Calculated properties

Hg2NiWO6 (Imm2) | r2SCAN | magnetic moment 0.0 μB/atom